DFT results

Q: What does r²SCAN+rVV10 with HSE06 band edges give for a P-6m2 WN(10-10)/I4_1/a NbO2(100) stack (remark: this method failed a lab check: a barrier's change between two metals on one substrate)?
A: The electron injection barrier is 0.410 eV and the hole injection barrier is 1.11 eV.

Task: estimate the r²SCAN+rVV10 result for Fm-3m ScB12(110) on F-43m SiC(110) (remark: this method failed a lab check: work of separation).
Answer: work of interfacial separation 4.15 J/m2

Q: What does r²SCAN give for BaMg5Bi4 (P-3m1)?
A: The bulk modulus K is 38 GPa.

Task: estimate the HSE06+SOC result for the Al0.625Ga0.375As/Al0.25Ga0.75As0.375P0.625 interface, (001) orientation, at the in-plane lattice constant of GaAs.
Answer: electron barrier from Al0.625Ga0.375As into Al0.25Ga0.75As0.375P0.625 -0.136 eV, hole barrier from Al0.625Ga0.375As into Al0.25Ga0.75As0.375P0.625 -0.0427 eV, calculated energy gap of Al0.625Ga0.375As 1.95 eV and calculated energy gap of Al0.25Ga0.75As0.375P0.625 1.78 eV

Q: What does r²SCAN+rVV10 give for an I4_1md NbAs(101)/Pnma SrCaSn(101) junction?
A: The shortest film–substrate distance is 2.61 Å and the dipole-induced potential shift at the interface is 2.67 eV.

Task: estimate the r²SCAN+rVV10 result for a P4/nmm LaOCl(001)/Pn-3m Cu2O(110) junction.
Answer: shortest film–substrate distance 2.20 Å

Q: What does r²SCAN+rVV10 give for a Ti(10-10) contact to 1L HfS2 (remark: the sheet didn't stay whole)?
A: The unrelaxed interfacial cleavage energy is 3.12 J/m2, the interlayer spacing at the contact is 1.43 Å, the contact work function is 3.84 eV and the E_vac(with sheet) − E_vac(without sheet) is 1.30 eV.

Task: estimate the r²SCAN+rVV10 result for a P6_3/mmc Cr2AlC(0001)/Pnma Pt3Ge2(100) junction.
Answer: work of interfacial separation 4.20 J/m2, shortest film–substrate distance 2.40 Å and interfacial contact potential -0.382 eV

Task: estimate the HSE06 with spin-orbit coupling where it matters, at 300 K result for CaGa2O7Sb2 (R32).
Answer: density of states effective mass for electrons mde with the HSE06 hybrid functional 3.40 m₀

Task: estimate the r²SCAN+rVV10 with HSE06 band edges result for Fddd Sc2Se3(001) on Pnma YAlO3(100), fit 2.
Answer: hole barrier from Sc2Se3 into YAlO3 2.62 eV and electron barrier from YAlO3 into Sc2Se3 -3.48 eV

Task: estimate the r²SCAN+rVV10 with HSE06 band edges result for the 2D heterostructure WTeS/HfSSe.
Answer: electron barrier from HfSSe into WTeS 0.399 eV

Task: estimate the r²SCAN+rVV10 result for a P-3m1 BaMg2As2(0001)/Fm-3m KF(100) junction, coincidence cell 2.
Answer: work of interfacial separation 0.606 J/m2, shortest film–substrate distance 2.05 Å and dipole-induced potential shift at the interface 3.04 eV

Q: What does r²SCAN give for MgAl3 (Pm-3m)?
A: The density ρ is 2.53 g/cm3, the energy above the lowest-energy combination of other phases is 18 meV atom⁻¹, the cohesive energy Ec is 3.11 eV per atom and the electronic density of states at the Fermi level N(EF) is 0.33 per eV per atom.

Q: What does r²SCAN+rVV10 give for Fd-3m ZrMo2(110) on F-43m InP(110) (remark: this method failed a lab check: work of separation)?
A: The work of interfacial separation is 3.32 J/m2.

Task: estimate the r²SCAN result for a Cu/SiGe(100) Schottky contact.
Answer: interfacial energy σ 1.00 J/m2

Q: What does r²SCAN+rVV10 give for Fm-3m NiO(100) on Fd-3m MgAl2O4(100)?
A: The work of interfacial separation is 0.435 J/m2, the shortest film–substrate distance is 1.86 Å and the dipole-induced potential shift at the interface is -0.492 eV.